Simulation summary

ZnMgSr<sub>2</sub> (P4/mmm), (110) surface, d<sub>slab</sub> = 8.2 Å
functional: DFT (LDA)
work function: 2.9 eV

Ag<sub>4</sub>HfSc (P4/mmm)
functional: MS1
remark: doubtful: it includes the strain energy of another functional's geometry
formation energy: -0.3 eV per atom

Cu<sub>2</sub>MgSe<sub>2</sub> (R-3m), (11-20) surface, d<sub>slab</sub> = 3.9 Å
functional: hybrid DFT (HSE06)
ionization energy: 5.6 eV

monoclinic NbAlO<sub>4</sub> (C2/m), (110) surface, d<sub>slab</sub> = 10.7 Å
functional: mTASK
electron affinity: 2.5 eV

Ga<sub>3</sub>Au<sub>4</sub>Sb<sub>3</sub> (P3m1), substitutional indium on the gold site (site 3 of 4), 1 out of 12
functional: optPBE-vdW
density of states within about 0.4 eV of the Fermi level: 0.388 states/eV per atom

Cs2Tl3Br5 (C2/m), In substituting for Tl (6-fold site), 1 in 9
functional: AM05
substitution energy: 0.5 eV

Ir<sub>2</sub>La<sub>7</sub>Te<sub>2</sub> (Imm2), neutral lanthanum vacancy defect (site 1 of 4), periodic cell with 33 atoms
functional: DFT (r2SCAN)
mean outward shift of the defect site's first shell of neighbours: -0.095 Å
largest shift of a host atom: 0.661 Å

CaGe<sub>2</sub>O<sub>5</sub> (Pbam), substitutional silver on the calcium site, 1 out of 4
functional: DFT (r2SCAN)
net spin moment of the cell: 1 μB
largest spin moment on one atom: 0.453 μB

SnZnRhRu (F-43m), (110) surface, d<sub>slab</sub> = 4.4 Å
functional: hybrid DFT (HSE06)
density of states within about 0.2 eV of the Fermi level: 0.628 states/eV per atom

BaSi<sub>4</sub>O<sub>9</sub> (P-6c2), substitutional rhodium on the silicon site (4-fold site), 1 out of 8
functional: hybrid DFT (HSE06)
calculated widest gap near the Fermi level: 2.459 eV
calculated gap between filled and empty levels: 2.459 eV
net spin moment of the cell: 1 μB
largest spin moment on one atom: 0.497 μB

Al<sub>3</sub>Sc<sub>2</sub>Ge<sub>2</sub> (C2/m), (100) surface, d<sub>slab</sub> = 4.8 Å
functional: HISS
remark: doubtful: it includes the strain energy of another functional's geometry
surface energy: 1.3 J/m²

SnZr<sub>5</sub>Ge<sub>2</sub> (Fmmm), substitutional aluminum on the tin site, 1 out of 4
functional: r2SCAN+SOC
density of states within about 0.4 eV of the Fermi level: 0.925 states/eV per atom

PdLaP (P6<sub>3</sub>/mmc)
functional: DFT (r2SCAN)
remark: doubtful: the k-mesh, or the interpolation on it, may be too coarse
lattice constant c: 7.991 Å
measured: a = 4.269, c = 7.909 Å (Ni2In type)

TaPt (Pmma)
functional: DFT-PBEsol
remark: without LO-TO splitting
highest zone-center phonon: 180 cm⁻¹

NaCaYF6 (P3), neutral F interstitial, 27-atom cell, from the pure elements
functional: hybrid DFT (HSE06)
remark: doubtful: it includes the strain energy of another functional's geometry
formation energy: 1.2 eV

Mg2Pd3Zn (P4/mmm)
functional: DFT (LDA)
density of states within about 0.2 eV of the Fermi level: 0.293 states/eV per atom

K<sub>2</sub>RbCl<sub>3</sub> (Immm), substitutional barium on the potassium site, x_Ba = 10%
functional: DFT (r2SCAN)
lattice constant a: 4.571 Å
lattice constant b: 6.499 Å
lattice constant c: 13.74 Å
mean distance from the doped site to its 6 nearest neighbours: 3.099 Å
change in volume per atom: 3.605 %

BaCuAs (I41md)
functional: hybrid DFT (HSE06)
volume: 25 Å³ per atom

InPt<sub>2</sub>U<sub>2</sub> (P4/mbm), (100) surface, d<sub>slab</sub> = 11.5 Å
functional: DFT-PBEsol
remark: not the ground state
mean distance to the nearest neighbour: 2.820 Å
distance between the film's outermost nuclei: 9.939 Å
shortest distance between two atoms: 2.772 Å

CoZrBC, (100)-oriented film, ~10 Å thick, indexed on the ordered crystal's axes, outermost Co replaced by Fe
functional: DFT (r2SCAN)
work function: 4.1 eV

Bi<sub>3</sub>InTe<sub>4</sub> (I4/mmm), (100) surface, d<sub>slab</sub> = 16.0 Å
functional: r2SCAN+D4
work function: 3.9 eV

AlGaFe<sub>2</sub> (Pm-3m)
functional: DFT (r2SCAN)
density of states within about 0.4 eV of the Fermi level: 1.030 states/eV per atom
spin polarisation near the Fermi level: -71.50 %
largest spin moment on one atom: 2.362 μB

Cu<sub>4</sub>Zr<sub>4</sub>Si<sub>3</sub>GeAs<sub>4</sub> (I-42m)
functional: DFT (r2SCAN)
energy of mixing from ZrCuGeAs and ZrCuSiAs in the P4/nmm structure: 1.327 meV/atom

NbZrCN (P3m1), substitutional lead on the zirconium site (site 3 of 3), 1 out of 12
functional: vdW-DF3-opt2
remark: doubtful: it includes the strain energy of another functional's geometry
substitution energy: 6.7 eV